At the r2SCAN+rVV10 level, an unsupported (010) nanosheet comprising 6 cationic layers of antipolar Pbca-Hf0.5Zr0.5O2 (indexed on a 10.0 × 5.2 × 5.1 Å cell, Hf and Zr in alternate planes, at -1.5% biaxial strain, bare) (remark: not checked against measurements; the k-mesh can miss a band edge) shows an ionisation energy (face with the higher vacuum level) of 7.62 eV, an ionisation energy (face with the lower vacuum level) of 7.41 eV, an electron affinity (face with the higher vacuum level) of 4.05 eV, an electron affinity (face with the lower vacuum level) of 3.85 eV and a calculated band gap (counting any surface states) of 3.6 eV.
According to transition-state theory on r2SCAN+rVV10, the reaction [C2H2N3]H* + MoCl5 → [C2H2N3]MoCl4* + HCl at a full inhibitor layer of 1,2,4-triazole (bound by triazole + OH* → C2H2N3* + H2O; 2.7 per nm²) on amorphous Al2O3 with 7.2 OH per nm² (1.11 nm² cell, gas at 10 Pa) (remark: not checked against measurements; one patch of a glass that a learned potential made; the slab has a lower form; with estimated vibrations) has a log10 of the net rate per site in s⁻¹, ignoring competing reactions (250 °C) of -14.8, a log10 of the net rate per site in s⁻¹, ignoring competing reactions (400 °C) of -9.6 and a log10 of the net rate per site in s⁻¹, ignoring competing reactions (550 °C) of -7.9.
According to LAK on r2SCAN geometries, an O atom (bonded to 3 Ga; 3.08 Å from the defect) at interstitial H (charge -1; as H on metal; nearest metals Ga at 1.6 Å, Ga at 2.4 Å, Ga at 2.9 Å, Ga at 3.0 Å and Zn at 3.1 Å) in amorphous oxide of Ga and Zn in the atomic ratio 5:1 (remark: such values missed their lab check; a learned potential made the glass; usually not the lowest form at this charge) has a quadrupole coupling C_Q of ¹⁷O of 3.24 MHz.
At the HSE06 level, V_O defect in the interface region of a-Al2O3 on a-In3GaZn2O8 (5.2 Å into the amorphous Al2O3 from interface 2, at a site bonded to 3 Al) (remark: one site in one model; one charge is only metastable; the glass itself may hold the carrier; this method missed its lab check; includes rebonding) shows a vertical level above valence band of amorphous In3GaZn2O8 (charge 0 to +1) of 0.83 eV, a relaxation energy after the vertical transition (charge 0 to +1) of 1.98 eV and a mass-weighted displacement ΔQ between the charge states (+1/0) of 9.7 amu^½ Å.
At the transition-state theory on optB88-vdW//r2SCAN+rVV10 level, dichlorobis(cyclopentadienyl)hafnium adsorbed on a full inhibitor layer of acetylacetone (enol) (bound by Hacac + OH* → C5H7O2* + H2O; 3.3 per nm²), less one molecule per cell, on amorphous HfO2 with 6.7 OH per nm² (1.19 nm² cell, gas at 10 Pa) (remark: not checked against measurements; one patch of a glass that a learned potential made; with estimated vibrations) shows a log10 of the equilibrium fractional coverage by the intact molecule, ignoring reactions (250 °C) of -6.5.
According to r2SCAN, an O atom (bonded to 3 Ga; 2.96 Å from the defect) at an O vacancy (charge +2; the missing O was bonded to 3 Ga; nearest metals Ga at 2.0 Å, Ga at 2.1 Å, Ga at 2.7 Å, Ga at 3.0 Å and Ga at 3.0 Å) in amorphous Ga2O3 (a-Ga2O3) (remark: not checked against measurements; a learned potential made the glass; without the cell's charged background, about 0.2 eV higher per unit of positive charge; with the core hole its sign may differ) has an initial-state O 1s binding-energy shift (relative to its element's mean in the defect-free film) of 0.48 eV and an initial-state O 1s binding-energy shift (relative to the same atom without the defect) of 0.51 eV.
At the PBEsol (partly with r2SCAN force constants) + T-matrix and Boltzmann transport level, Ir on C's site in 3C-SiC [F-43m] (charge +1, no free-carrier scattering, 1e20 defects/cm³) (remark: the same calculation in r2SCAN missed its lab check on dopants that give free carriers; from a small supercell, whose images affect the defect strongly) shows a lattice thermal conductivity at 300 K (with only the defect's mass change) of 154 W/(m K).
According to transition-state theory on optB88-vdW//r2SCAN+rVV10 (no better than guessing on published processes), the initial uptake of tricarbonyl(trimethylenemethane)ruthenium after the inhibitor bis(dimethylamino)dimethylsilane (100 Pa; a layer with a one-molecule gap in each cell wherever it stays, which leaves SiOCH with none) on clean Ru(0001) vs. SiOCH modelled as methylated a-SiO2 with 2.8 Si-CH3/nm² and 1.4 OH/nm² (precursor at 10 Pa) (remark: r2SCAN+rVV10 missed its lab check on sticking probabilities; first steps on ideal surfaces, not a film's selectivity; one patch of a glass that a learned potential made; the limits are for a further step that takes 1 s or no time; the slab may have a lower form; this approach missed its lab check on selectivity; uptake on Ru(0001) may be too high; uptake on SiOCH may be too low) has a lower limit of log10 of the uptake rate on Ru(0001) over that on SiOCH (250 °C) of 7.5, a lower limit of log10 of the uptake rate on Ru(0001) over that on SiOCH (350 °C) of 7.0, a upper limit of log10 of the uptake rate on Ru(0001) over that on SiOCH (250 °C) of 9.1 and a upper limit of log10 of the uptake rate on Ru(0001) over that on SiOCH (350 °C) of 10.5.
At the r2SCAN level, a silver interstitial defect in beta-trisilicon tetranitride [P6_3/m, hexagonal] (charge +1) shows a Bader charge of N (mean over 3 atoms 2.4 Å from the defect's centre) of -2.26 e, a Bader charge of Si (mean over 3 atoms 2.7 Å from the defect's centre) of 3.07 e, a Bader charge of N (mean over 6 atoms 2.8 Å from the defect's centre) of -2.30 e and a Bader charge of Si (mean over 3 atoms 3.1 Å from the defect's centre) of 3.08 e.
At the r2SCAN + T-matrix and Boltzmann transport level, a vacancy on the O sublattice of IGZO [R3m, rhombohedral] (ordered model, (1 Ga + 3 In)-coordinated O site, charge +2, no free-carrier scattering, 1e20 defects/cm³, 300 K, relaxation-time approximation) (remark: this method missed its lab check on dopants that give free carriers; the defect's scattering is probably a little low; the real, disordered material conducts heat much less well; a lower structure may have been missed; this charge state may not be the stable one) shows a phonon frequency (below which 50% of the heat is carried) of 1.4 THz and a phonon mean free path (below which 50% of the heat is carried) of 240 nm.
At the r2SCAN + T-matrix and Boltzmann transport level, Li on Al's site in zinc-blende AlAs [F-43m] (charge -2, no free-carrier scattering, 1e20 defects/cm³) (remark: this method missed its lab check on dopants that give free carriers; the defect's scattering is probably a little low; the change in the bonds probably reaches beyond the atoms calculated) shows a mean phonon-defect scattering rate (0.5 THz) of 0.023 ns⁻¹, a mean phonon-defect scattering rate (1 THz) of 0.41 ns⁻¹, a mean phonon-defect scattering rate (1.5 THz) of 2.8 ns⁻¹, a mean phonon-defect scattering rate (2 THz) of 18 ns⁻¹, a mean phonon-defect scattering rate (3 THz) of 75 ns⁻¹ and a mean phonon-defect scattering rate (4 THz) of 61 ns⁻¹.
According to harmonic transition-state theory on r2SCAN+rVV10//rev-vdW-DF2, SiH3(a) → SiH2(a) + H(a) on the Ru(0001) facet (remark: the same calculation in rev-vdW-DF2 missed its lab check on barriers) has a log10 of the backward rate constant in s⁻¹ (300 °C, per site at unit coverages) of 12.0.
According to PBE0-D3(BJ) on r2SCAN+rVV10 geometries, the reaction Hf-O + H2O → Hf-OH + H-O of one molecule with one Hf-O bond in non-crystalline HfSiO4 (at one 2.01 Å bond picked for a low transition state, with the attacked Hf bonded to 6 O, and the leaving O to 1 Si and 1 Hf at an angle of 103° to the bond) (remark: a learned potential made the glass; the attacked bond doesn't fully break) has a calculated gap of the cell at Γ (at the transition state) of 6.66 eV and a calculated gap of the cell at Γ (in the product) of 6.64 eV.
According to ωB97X-D3(BJ), gaseous SnMeCl⁺ (doublet, cation of: chloro(methyl)tin) has a zero-point energy of 0.983 eV, a lowest harmonic wavenumber of 83 cm-1 and a highest harmonic wavenumber of 3239 cm-1.
According to r2SCAN on HSE06 geometries, a vacancy of B in BN [F-43m] (charge -1, spin 1, about Cs symmetry, nucleus: B with 4 N at 1.49 to 1.58 Å, 3.06 Å from the atom with the most spin) has a quadrupole coupling eQVzz/h of ¹¹B of -0.94 MHz and a net spin on the atom (in its Voronoi cell) of -0.006 electrons.
At the HSE06 on r2SCAN geometries level, interstitial Cu in Si-rich a-SiN:H (13 at.% H) (charge +1, Fermi level at mid-gap, mean over cells' lowest sites) (remark: not checked against measurements; the glass is a bond-switching model) shows a solution energy (against a free Cu atom) of -1.75 eV.
According to r2SCAN+rVV10, the O adatom on a bare rutile-TiO2(110) slab (coverage 0.87 per nm²) has a deformation energy of the surface of 1.14 eV, an interaction energy of the deformed adsorbate and surface of -3.13 eV, a nonlocal dispersion term of the adsorption energy of -0.14 eV, a zero-point energy change on adsorption of 0.09 eV and a highest harmonic wavenumber of the adsorbate of 936 cm-1.
At the r2SCAN-D4/SMD//B3LYP-D4 level, the aqueous cleavage of the Ge-H bond of GeH(GeH3)2-H (a cluster model of germanium) by water (2 further explicit waters, in pure water, direct path with no adduct) (remark: this method missed its lab check; the change with temperature is unreliable; ωB97M-V's barriers for Ge and SiGe are far above those from measured etch rates) shows a log10 of the Eyring rate per bond in s⁻¹ (80 °C, in pure water) of -18.6 and a log10 of the Eyring rate per bond in s⁻¹ (160 °C, in pure water) of -14.3.
At the RPBE on rescaled r2SCAN geometries level, F bound to the Pd vacancy in dipalladium silicide [P-62m, hexagonal] (the lowest of the inequivalent Pd sites, F next to 1 Si) (remark: not checked against measurements) shows a binding energy of interstitial F to the vacancy (positive if they attract, without zero-point energy) of 0.88 eV and a binding energy of interstitial F to the vacancy (positive if they attract, with zero-point energy from r2SCAN) of 0.88 eV.
At the r2SCAN+rVV10 level, anatase TiO2 with 1 B for Ti and 1 interstitial H in 8 formula units (lowest arrangement found, stress-free, space group P1) (remark: not checked against measurements) shows a mean bond length of Ti of 1.936 Å, an effective coordination number of Ti of 5.6, a mean bond length of B of 1.377 Å, an effective coordination number of B of 3, a mean bond length of H of 0.988 Å and an effective coordination number of H of 1.
According to PBEsol on HSE06 geometries, a vacancy of Ge next to a vacancy of Si in zinc-blende SiGe [F-43m] (an ordered alloy, charge -1, spin 1/2, about C1 symmetry, nucleus: Si with 3 Ge at 2.40 to 2.51 Å, 5.75 Å from the atom with the most spin) (remark: the ground state is unsure; sensitive to the k-mesh) has a net spin on the atom (in its Voronoi cell) of 0.005 electrons.
According to transition-state theory on PBEsol with r2SCAN+rVV10's prefactor, a single Fe adatom on graphene (remark: the same calculation in r2SCAN+rVV10 missed its lab check on barriers; assumes that the spin changes freely along the path; functionals disagree on its spin) has a rate per path of hopping in the easiest direction (25 °C) of 0.066 s⁻¹, a rate per path of hopping in the easiest direction (100 °C) of 34 s⁻¹, a rate per path of hopping in the easiest direction (250 °C) of 42000 s⁻¹ and a rate per path of hopping in the easiest direction (400 °C) of 2.2e+06 s⁻¹.
At the rev-vdW-DF2 level, Al adatom on a freestanding 1T-phase PtS2 monolayer (remark: the same atoms are lower as another defect; not checked against measurements) shows a formation energy when neutral (from fcc Al) of 1.15 eV.
According to ωB97M-V//ωB97X-D3(BJ), gaseous SiH2(nBu) (name: butyldihydridosilicon) has an adiabatic electron affinity of 1.32 eV.
At the LAK on r2SCAN geometries level, an O atom (bonded to 3 Ga; 1.99 Å from the defect) at interstitial H (charge +1; as a hydroxyl; nearest metals Ga at 2.4 Å, Ga at 2.6 Å, In at 2.7 Å, Ga at 2.9 Å and Ga at 3.6 Å) in amorphous oxide of In and Ga in the atomic ratio 1:5 (remark: such values missed their lab check; a learned potential made the glass) shows a quadrupole coupling C_Q of ¹⁷O of -3.24 MHz.
According to ωB97M-V//ωB97X-D3(BJ), gaseous CoCl(CO)2 (name: dicarbonylchlorocobalt) has a ground-state spin multiplicity of 3.
At the r2SCAN + Boltzmann transport with a constant mean free path level, PdLi2 [P6/mmm, hexagonal] (r2SCAN structure) (remark: this method missed its lab check; the lattice has imaginary phonons at 295 K in one or more functionals; so anisotropic that a polycrystal's value can lie far from the mean) shows an apparent carrier density from the size of the mean Hall coefficient at 295 K of 2.82 ×10²² cm⁻³ and a Hall mobility at 295 K per nm of mean free path of 1.74 cm²/(V s).
At the PBE0-D3(BJ)//ωB97X-D3(BJ) level, gaseous IrBr3 (name: iridium tribromide) (remark: not checked against measurements; a ground state's spin is unsure) shows an adiabatic ionization energy of 9.00 eV, an adiabatic electron affinity of 3.26 eV and an anion vertical detachment energy of 3.41 eV.
At the CCSD(T)//ωB97X-D3(BJ) level, the electron-induced dipolar dissociation of gaseous MoH6 into H⁻ and rearranged MoH5⁺ (remark: not checked against measurements) shows a thermochemical threshold energy at 0 K of 9.42 eV.
According to LDA, parallel-stacked bilayer WSi2N4 (AbBcBbA BcCaCcB) (sites lettered from the bottom, anions in capitals, in an applied vertical field D/ε0, positive upward, atoms held fixed) (remark: not checked against measurements) has an out-of-plane electronic polarizability per area over ε0 (slope of the potential step against the field) of 15.45 Å.
At the rev-vdW-DF2 level, Ir(acac)3* decomposition to Ir(acac)2* and acac* over Ir(211) (acac: acetylacetonate) (remark: this method missed its lab check; DFT didn't follow the whole path) shows an activation barrier from the adsorbed reactant of 1.22 eV and an energy of the transition state relative to the gas-phase reactant of -2.01 eV.
According to rev-vdW-DF2, the reaction NiCp2(g) + SiH3CH3(g) → NiSi(s) + 11/5 CpH(g) + 7/5 H2(g) (remark: this method missed its lab check, putting depositions too far uphill) has an electronic reaction energy of -1.17 eV, a reaction free energy with each gas at 1 bar (200 °C) of -2.10 eV, a reaction free energy with each gas at 1 bar (300 °C) of -2.28 eV and a reaction free energy with each gas at 1 bar (400 °C) of -2.45 eV.